{"formula": "low-density amorphous InGaZnO4 (4.75 g/cm³)", "case": "O atom (bonded to 3 In at 2.07 to 2.11 Å), defect-free quenched configuration #2", "xc": "r2SCAN with semicore states", "remark": "such values missed their lab check; a learned potential made the glass", "C_Q(¹⁷O) [MHz]": 4.86}